First-principles data

Formula; Symmetry; Method; Result
In6SnBi4; P-6m2; r²SCAN+rVV10; "plasma energy 4.51 eV; root-mean-square Fermi velocity 7.43 ×10⁵ m/s; electrical resistivity times electron MFP 19.4 ×10⁻¹⁶ Ω m²; minimum plasma frequency 3.71 eV; largest principal plasma frequency 5.79 eV; resistivity scaling figure of merit ρλ for the best axis 13.4 ×10⁻¹⁶ Ω m²"
Au3 Pd1 Sn4; No. 13; r2SCAN; "plasma energy 6.17 eV; root-mean-square Fermi velocity 9.14 ×10⁵ m/s; electrical resistivity times electron MFP 12.6 ×10⁻¹⁶ Ω m²; minimum plasma frequency 5.63 eV; largest principal plasma frequency 6.63 eV; resistivity scaling figure of merit ρλ for the best axis 11.1 ×10⁻¹⁶ Ω m²"
In1 Mg3 Rh1; No. 63; r2SCAN; "plasma energy 4.34 eV; root-mean-square Fermi velocity 6.66 ×10⁵ m/s; electrical resistivity times electron MFP 18.7 ×10⁻¹⁶ Ω m²; minimum plasma frequency 3.42 eV; largest principal plasma frequency 5.52 eV; resistivity scaling figure of merit ρλ for the best axis 12.8 ×10⁻¹⁶ Ω m²"
B1 Mg1 Sc1; No. 164; r2SCAN; "plasma energy 4.24 eV; root-mean-square Fermi velocity 4.15 ×10⁵ m/s; electrical resistivity times electron MFP 12.3 ×10⁻¹⁶ Ω m²; minimum plasma frequency 2.90 eV; largest principal plasma frequency 4.77 eV; resistivity scaling figure of merit ρλ for the best axis 9.89 ×10⁻¹⁶ Ω m²"
ScCu2Au; I4/mmm; r2SCAN; "plasma energy 5.27 eV; root-mean-square Fermi velocity 6.65 ×10⁵ m/s; electrical resistivity times electron MFP 12.4 ×10⁻¹⁶ Ω m²; minimum plasma frequency 4.03 eV; largest principal plasma frequency 5.79 eV; resistivity scaling figure of merit ρλ for the best axis 10.3 ×10⁻¹⁶ Ω m²"
Ti2MnFeIr2Al2; P-4m2; r2SCAN; "plasma energy 3.04 eV; root-mean-square Fermi velocity 3.20 ×10⁵ m/s; electrical resistivity times electron MFP 18.5 ×10⁻¹⁶ Ω m²; minimum plasma frequency 2.86 eV; largest principal plasma frequency 3.36 eV; resistivity scaling figure of merit ρλ for the best axis 15.9 ×10⁻¹⁶ Ω m²"
Ag1 Au4; No. 87; r2SCAN; "plasma energy 8.02 eV; root-mean-square Fermi velocity 12.9 ×10⁵ m/s; electrical resistivity times electron MFP 10.1 ×10⁻¹⁶ Ω m²; minimum plasma frequency 7.90 eV; largest principal plasma frequency 8.08 eV; resistivity scaling figure of merit ρλ for the best axis 9.87 ×10⁻¹⁶ Ω m²"
In2 Y3 Zn1; No. 123; r2SCAN; "plasma energy 3.20 eV; root-mean-square Fermi velocity 4.40 ×10⁵ m/s; electrical resistivity times electron MFP 25.5 ×10⁻¹⁶ Ω m²; minimum plasma frequency 2.48 eV; largest principal plasma frequency 3.51 eV; resistivity scaling figure of merit ρλ for the best axis 22.3 ×10⁻¹⁶ Ω m²"
ordered Zr0.25Ti0.75V2; No. 8; r2SCAN; "plasma energy 1.27 eV; root-mean-square Fermi velocity 0.78 ×10⁵ m/s; electrical resistivity times electron MFP 25.9 ×10⁻¹⁶ Ω m²; minimum plasma frequency 1.06 eV; largest principal plasma frequency 1.60 eV; resistivity scaling figure of merit ρλ for the best axis 17.7 ×10⁻¹⁶ Ω m²"
ordered Ba0.5Sr0.5Hg2; No. 191; r2SCAN; "plasma energy 3.86 eV; root-mean-square Fermi velocity 4.78 ×10⁵ m/s; electrical resistivity times electron MFP 17.3 ×10⁻¹⁶ Ω m²; minimum plasma frequency 3.30 eV; largest principal plasma frequency 4.11 eV; resistivity scaling figure of merit ρλ for the best axis 15.6 ×10⁻¹⁶ Ω m²"
Ag1 Cu7; No. 123; r2SCAN; "plasma energy 8.51 eV; root-mean-square Fermi velocity 11.0 ×10⁵ m/s; electrical resistivity times electron MFP 7.68 ×10⁻¹⁶ Ω m²; minimum plasma frequency 8.47 eV; largest principal plasma frequency 8.59 eV; resistivity scaling figure of merit ρλ for the best axis 7.52 ×10⁻¹⁶ Ω m²"
Ag8Zn3Ga2; C2/m; r2SCAN; "plasma energy 5.23 eV; root-mean-square Fermi velocity 8.43 ×10⁵ m/s; electrical resistivity times electron MFP 16.3 ×10⁻¹⁶ Ω m²; minimum plasma frequency 4.93 eV; largest principal plasma frequency 5.68 eV; resistivity scaling figure of merit ρλ for the best axis 14.3 ×10⁻¹⁶ Ω m²"
Al5 Zr3; No. 139; r2SCAN; "plasma energy 4.21 eV; root-mean-square Fermi velocity 5.46 ×10⁵ m/s; electrical resistivity times electron MFP 15.8 ×10⁻¹⁶ Ω m²; minimum plasma frequency 3.31 eV; largest principal plasma frequency 4.59 eV; resistivity scaling figure of merit ρλ for the best axis 13.5 ×10⁻¹⁶ Ω m²"
Mn1 Na2 Sc1 Te4; No. 10; r²SCAN+rVV10; "plasma energy 1.86 eV; root-mean-square Fermi velocity 3.67 ×10⁵ m/s; electrical resistivity times electron MFP 56.7 ×10⁻¹⁶ Ω m²; minimum plasma frequency 0.93 eV; largest principal plasma frequency 2.21 eV; resistivity scaling figure of merit ρλ for the best axis 40.2 ×10⁻¹⁶ Ω m²"
Ge2 La1 Pt3; No. 12; r2SCAN; "plasma energy 2.58 eV; root-mean-square Fermi velocity 2.93 ×10⁵ m/s; electrical resistivity times electron MFP 24.6 ×10⁻¹⁶ Ω m²; minimum plasma frequency 2.09 eV; largest principal plasma frequency 3.05 eV; resistivity scaling figure of merit ρλ for the best axis 18.9 ×10⁻¹⁶ Ω m²"
Au4 Ba2 Ca1 Sn3; No. 115; r2SCAN; "plasma energy 3.53 eV; root-mean-square Fermi velocity 5.72 ×10⁵ m/s; electrical resistivity times electron MFP 23.9 ×10⁻¹⁶ Ω m²; minimum plasma frequency 2.90 eV; largest principal plasma frequency 3.81 eV; resistivity scaling figure of merit ρλ for the best axis 20.5 ×10⁻¹⁶ Ω m²"
HfCuZn11; C2/m; r2SCAN; "plasma energy 5.28 eV; root-mean-square Fermi velocity 8.94 ×10⁵ m/s; electrical resistivity times electron MFP 16.8 ×10⁻¹⁶ Ω m²; minimum plasma frequency 4.53 eV; largest principal plasma frequency 6.52 eV; resistivity scaling figure of merit ρλ for the best axis 11.1 ×10⁻¹⁶ Ω m²"
Ca5Ga6; Cmmm; r2SCAN; "plasma energy 3.37 eV; root-mean-square Fermi velocity 4.42 ×10⁵ m/s; electrical resistivity times electron MFP 20.9 ×10⁻¹⁶ Ω m²; minimum plasma frequency 1.93 eV; largest principal plasma frequency 4.41 eV; resistivity scaling figure of merit ρλ for the best axis 13.3 ×10⁻¹⁶ Ω m²"
In5 Mo1 Ti6; No. 12; r2SCAN; "plasma energy 1.64 eV; root-mean-square Fermi velocity 1.78 ×10⁵ m/s; electrical resistivity times electron MFP 35.8 ×10⁻¹⁶ Ω m²; minimum plasma frequency 1.33 eV; largest principal plasma frequency 1.82 eV; resistivity scaling figure of merit ρλ for the best axis 31.7 ×10⁻¹⁶ Ω m²"
Cu2 Ga1 Sc8; No. 12; r2SCAN; "plasma energy 1.61 eV; root-mean-square Fermi velocity 1.62 ×10⁵ m/s; electrical resistivity times electron MFP 34.0 ×10⁻¹⁶ Ω m²; minimum plasma frequency 1.16 eV; largest principal plasma frequency 2.15 eV; resistivity scaling figure of merit ρλ for the best axis 21.9 ×10⁻¹⁶ Ω m²"
Pd9 Te1 Zr2; No. 123; r2SCAN; "plasma energy 3.18 eV; root-mean-square Fermi velocity 3.47 ×10⁵ m/s; electrical resistivity times electron MFP 20.8 ×10⁻¹⁶ Ω m²; minimum plasma frequency 2.00 eV; largest principal plasma frequency 3.62 eV; resistivity scaling figure of merit ρλ for the best axis 16.3 ×10⁻¹⁶ Ω m²"
O6 Pt1 Rh2 Zn1; No. 65; r2SCAN; "plasma energy 2.12 eV; root-mean-square Fermi velocity 2.00 ×10⁵ m/s; electrical resistivity times electron MFP 27.0 ×10⁻¹⁶ Ω m²; minimum plasma frequency 1.27 eV; largest principal plasma frequency 3.06 eV; resistivity scaling figure of merit ρλ for the best axis 17.0 ×10⁻¹⁶ Ω m²"
Au1 C2 Nb4 Sb1; No. 187; r2SCAN; "plasma energy 2.95 eV; root-mean-square Fermi velocity 3.73 ×10⁵ m/s; electrical resistivity times electron MFP 24.5 ×10⁻¹⁶ Ω m²; minimum plasma frequency 2.09 eV; largest principal plasma frequency 3.30 eV; resistivity scaling figure of merit ρλ for the best axis 20.0 ×10⁻¹⁶ Ω m²"
Au1 Ca4 In1; No. 15; r2SCAN; "plasma energy 2.53 eV; root-mean-square Fermi velocity 3.34 ×10⁵ m/s; electrical resistivity times electron MFP 28.0 ×10⁻¹⁶ Ω m²; minimum plasma frequency 2.34 eV; largest principal plasma frequency 2.81 eV; resistivity scaling figure of merit ρλ for the best axis 24.3 ×10⁻¹⁶ Ω m²"
Ag1 Pt1 Zn6; No. 187; r2SCAN; "plasma energy 7.78 eV; root-mean-square Fermi velocity 11.2 ×10⁵ m/s; electrical resistivity times electron MFP 9.47 ×10⁻¹⁶ Ω m²; minimum plasma frequency 7.51 eV; largest principal plasma frequency 8.29 eV; resistivity scaling figure of merit ρλ for the best axis 8.13 ×10⁻¹⁶ Ω m²"
La2Mg3Ag; Pmm2; r2SCAN; "plasma energy 2.94 eV; root-mean-square Fermi velocity 3.51 ×10⁵ m/s; electrical resistivity times electron MFP 21.9 ×10⁻¹⁶ Ω m²; minimum plasma frequency 2.25 eV; largest principal plasma frequency 3.84 eV; resistivity scaling figure of merit ρλ for the best axis 13.8 ×10⁻¹⁶ Ω m²"
TiNi5Sb; P4/mmm; r2SCAN; "plasma energy 2.24 eV; root-mean-square Fermi velocity 1.95 ×10⁵ m/s; electrical resistivity times electron MFP 23.2 ×10⁻¹⁶ Ω m²; minimum plasma frequency 1.89 eV; largest principal plasma frequency 2.39 eV; resistivity scaling figure of merit ρλ for the best axis 20.3 ×10⁻¹⁶ Ω m²"
Zr6VZn5; Cmmm; r2SCAN; "plasma energy 1.59 eV; root-mean-square Fermi velocity 1.78 ×10⁵ m/s; electrical resistivity times electron MFP 36.9 ×10⁻¹⁶ Ω m²; minimum plasma frequency 1.46 eV; largest principal plasma frequency 1.74 eV; resistivity scaling figure of merit ρλ for the best axis 31.7 ×10⁻¹⁶ Ω m²"
Ni2 Pt1 Sb1; No. 123; r2SCAN; "plasma energy 4.08 eV; root-mean-square Fermi velocity 4.41 ×10⁵ m/s; electrical resistivity times electron MFP 13.9 ×10⁻¹⁶ Ω m²; minimum plasma frequency 2.29 eV; largest principal plasma frequency 4.73 eV; resistivity scaling figure of merit ρλ for the best axis 10.6 ×10⁻¹⁶ Ω m²"
Ti6PtAu; Pm-3; r2SCAN; "plasma energy 2.24 eV; root-mean-square Fermi velocity 2.05 ×10⁵ m/s; electrical resistivity times electron MFP 21.8 ×10⁻¹⁶ Ω m²"
Co6 Cu1 Pt12; No. 148; r2SCAN; "plasma energy 3.49 eV; root-mean-square Fermi velocity 2.89 ×10⁵ m/s; electrical resistivity times electron MFP 15.0 ×10⁻¹⁶ Ω m²; minimum plasma frequency 3.35 eV; largest principal plasma frequency 3.75 eV; resistivity scaling figure of merit ρλ for the best axis 13.7 ×10⁻¹⁶ Ω m²"
N1 Np1 Os1 P1; No. 129; r2SCAN; "plasma energy 2.70 eV; root-mean-square Fermi velocity 2.81 ×10⁵ m/s; electrical resistivity times electron MFP 21.7 ×10⁻¹⁶ Ω m²; minimum plasma frequency 1.71 eV; largest principal plasma frequency 3.08 eV; resistivity scaling figure of merit ρλ for the best axis 18.3 ×10⁻¹⁶ Ω m²"